DFT results

Ca$_{2}$GaNbO$_{6}$ [P2$_{1}$/c, no. 14], at 300 K by r²SCAN → lattice contribution to the thermal conductivity along a within one grain of size 100 nm 4.4 W/mK, grain-interior phonon thermal conductivity parallel to b at 100 nm grain size 4.1 W/mK, lattice contribution to the thermal conductivity along c within one grain of size 100 nm 4.4 W/mK
Ta$_{2}$Ni$_{21}$B$_{6}$ [Fm$\bar{3}$m, no. 225] by r²SCAN → frequency of the highest phonon mode 583 cm⁻¹, ⟨ω$_{ph}$⟩ 273 cm⁻¹, equivalent Debye temperature for the first phonon frequency moment 524 K, width of the largest phonon bandgap 136 cm⁻¹, zero-point energy (ZPE) 50.8 meV atom⁻¹, heat capacity per unit mass at constant volume and 298 K 0.370 J g⁻¹ K⁻¹
CuMoO$_{4}$-III [P$\bar{1}$, no. 2] by r²SCAN (remark: without LO-TO splitting) → top zone-centre optical mode 874 cm⁻¹
Th$_{2}$Pd [I4/mcm, no. 140] by PBEsol+SOC → bulk resistivity at room temperature 69.0 μΩ cm
C$_{4}$H$_{5}$LiO$_{2}$ [C2/c, no. 15] by r2SCAN+rVV10 and r2SCAN → band center of the strongest IR absorption 1577 cm⁻¹, I$_{IR}$ of the strongest band 658 km/mol, summed IR intensity ΣI_IR 2969 km/mol, highest LO frequency of the IR-active modes 3158 cm⁻¹
TlNbOBr$_{4}$ [C2, no. 5] by r2SCAN+rVV10 and r2SCAN (remark: signs depend on the cell's orientation) → piezoelectric matrix element d$_{34}$ (strain-charge form) 8.6 pC/N, piezoelectric matrix element d$_{36}$ (strain-charge form) -1.3 pC/N
BaBAsS$_{4}$ [Pnma, no. 62] by r2SCAN+rVV10 → first-neighbor distance r(B–S) 1.77 Å, first-neighbor distance r(As–S) 2.21 Å, first-neighbor distance r(Ba–S) 3.15 Å
rhombohedral CdTiO$_{3}$, p-type transport by HSE06+SOC → Seebeck coefficient α for a doping density of 1e+18/cm³ at 600 K 837 uV/K, Seebeck coefficient α for a doping density of 1e+19/cm³ at 600 K 639 uV/K, Seebeck coefficient α for a doping density of 1e+20/cm³ at 600 K 441 uV/K, Seebeck coefficient α for a doping density of 1e+21/cm³ at 600 K 243 uV/K
HgAs2O6 [P-31m] by r²SCAN → avg. on-site spring constant k of Hg 102 N/m, avg. on-site spring constant k of As 568 N/m, avg. on-site spring constant k of O 271 N/m
SrB$_{5}$O$_{7}$F$_{3}$ [Cmc2$_{1}$, no. 36] by r²SCAN → F$_{vib}$ including zero-point energy at 50 K 115 meV atom⁻¹, F$_{vib}$ including zero-point energy at 100 K 113 meV atom⁻¹, F$_{vib}$ including zero-point energy at 200 K 107 meV atom⁻¹, F$_{vib}$ including zero-point energy at 298 K 96 meV atom⁻¹, F$_{vib}$ including zero-point energy at 600 K 34 meV atom⁻¹, F$_{vib}$ including zero-point energy at 1000 K -96 meV atom⁻¹
ScRu$_{6}$P$_{4}$ [P$\bar{6}$m2, no. 187] by r²SCAN → ħω_ph at 50% of cumulative ρ(77 K) 14 meV
La2Mo2O9 [P1], electrons by HSE06+SOC (remark: The electrons are so heavy that they may hop rather than move in bands, which the calculation assumes) → Seebeck coefficient α for a doping density of 1e+18/cm³ at 600 K -748 uV/K, Seebeck coefficient α for a doping density of 1e+19/cm³ at 600 K -550 uV/K, Seebeck coefficient α for a doping density of 1e+20/cm³ at 600 K -351 uV/K, Seebeck coefficient α for a doping density of 1e+21/cm³ at 600 K -150 uV/K
POF [P2$_{1}$, no. 4] by r2SCAN and r2SCAN+rVV10 (remark: signs depend on the cell's orientation) → electronic contribution to the Pockels coefficient r$_{32}$ -1.73 pm/V, electronic contribution to the Pockels coefficient r$_{43}$ -1.58 pm/V, electronic contribution to the Pockels coefficient r$_{22}$ -0.51 pm/V, electronic contribution to the Pockels coefficient r$_{52}$ 0.59 pm/V, electronic contribution to the Pockels coefficient r$_{63}$ 0.54 pm/V, electronic contribution to the Pockels coefficient r$_{41}$ 0.46 pm/V
2H-AgGaO$_{2}$ by r²SCAN → frequency of the highest phonon mode 700 cm⁻¹, ⟨ω$_{ph}$⟩ 325 cm⁻¹, equivalent Debye temperature for the first phonon frequency moment 623 K, width of the largest phonon bandgap 12 cm⁻¹, zero-point energy (ZPE) 60.4 meV atom⁻¹, heat capacity per unit mass at constant volume and 298 K 0.377 J g⁻¹ K⁻¹
Sr7Os4O19 [C2/m], at 600 K by r²SCAN → third-order anharmonic force in classically sampled thermal configurations as a percent of the harmonic force 24, four-phonon scattering as a percentage of all scattering of heat-carrying phonons 18, percentage contribution of tunneling to thermal conductivity 48
AgScZrS$_{4}$ [Imma, no. 74] by r²SCAN → E$_{f}$ -1.62 eV per atom
ZnMnO$_{3}$ [R$\bar{3}$, no. 148] by r2SCAN+U → frequency of the highest phonon mode 709 cm⁻¹, ⟨ω$_{ph}$⟩ 387 cm⁻¹, equivalent Debye temperature for the first phonon frequency moment 743 K, width of the largest phonon bandgap 54 cm⁻¹, zero-point energy (ZPE) 72.0 meV atom⁻¹, heat capacity per unit mass at constant volume and 298 K 0.546 J g⁻¹ K⁻¹
rhombohedral double perovskite Ba$_{2}$BiTaO$_{6}$ by r²SCAN → electron polaron coupling constant α 2.06, conduction-band polaron binding energy 143 meV, polaron mass for electrons 0.84 m_e, mean longitudinal optical phonon energy 67 meV
Co2B [I4/mcm], B 1s core level, reference: ZrB2, in space group 191 by r²SCAN → electron binding energy with the Fermi level taken as zero 188.28 eV, core-level ΔE$_{b}$ 0.38 eV, initial-state BE shift 0.64 eV, screening contribution to the core-level shift -0.26 eV
Sr$_{6}$(BP$_{4}$O$_{16}$)(PO$_{4}$) [I$\bar{4}$c2, no. 120] by r²SCAN → highest LO frequency of the IR-active modes 1219 cm⁻¹
BaRuSbO$_{6}$ [P312, no. 149], at 300 K by r²SCAN → median speed of heat-carrying phonons along the highest-κ direction 2.0 km/s, median relaxation time of heat-carrying phonons along the highest-κ direction 10 ps
antifluorite K$_{2}$PtBr$_{6}$ by r2SCAN+SOC (remark: The undoped crystal's own electrons and holes change the coefficient by 10 μV/K or more up to 10¹⁸ per cm³ at 900 K, and the second set's often at heavier doping and lower temperature too. Those values hang on the gap, and on giving electrons and holes the same relaxation time. r2SCAN usually makes a gap too narrow. HSE06 gives these bands a gap of 1.94 eV) → number density of carriers of each sign without doping at 600 K 1.7e+15 cm^-3, number density of carriers of each sign without doping at 900 K 1.8e+17 cm^-3
BaIrSbO$_{6}$ [P312, no. 149] by r2SCAN and HSE06 → maximum thickness-shear electromechanical coupling coefficient k² 0.6 %, highest transverse thin-film piezoelectric coefficient e$_{31}$,f 0.24 C/m2, maximum energy harvesting figure of merit 0.53 GPa
PaSb$_{2}$ [P4/nmm, no. 129] by r2SCAN+rVV10 → magnetic moment 0.00 Bohr magnetons per atom